Simulation summary

TASK run on tungsten substituting for zinc together with added hydrogen near the amorphous HfO2/amorphous InGaZn4O7 interface, 0.3 Å into the amorphous HfO2 from interface 1 (remark: one site in one model; the glass itself may hold the carrier; the passivant doesn't stay bonded at the defect; includes a wider rearrangement of the stack; the same calculation in HSE06 missed its lab check) finished: (+5/+4) charge transition level above the a-InGaZn4O7 VBM = 2.14 eV